Calculated properties

| Crystal | Symmetry | Functional | Result |
|---|---|---|---|
| ScYLa₂S₄ | P2/m | DFT (r2SCAN) | Vzz at the Y nucleus 0.78 ×10²¹ V/m²; η of the EFG at Y 0.80; Vzz at the Sc nucleus -0.19 ×10²¹ V/m²; η of the EFG at Sc 0.53; magnitude of e²qQ/h at the Sc site 0.993 MHz; position of the highest-frequency peak in the scandium NQR spectrum 0.206 MHz |
| RhTaB₃ | Cmcm | DFT (r2SCAN) | orbital-resolved DOS at EF for Ta 5d (eV⁻¹ per Ta atom) 0.42; orbital-resolved DOS at EF for Rh 4d (eV⁻¹ per Rh atom) 0.34; orbital-resolved DOS at EF for B 2p (eV⁻¹ per B atom) 0.074 |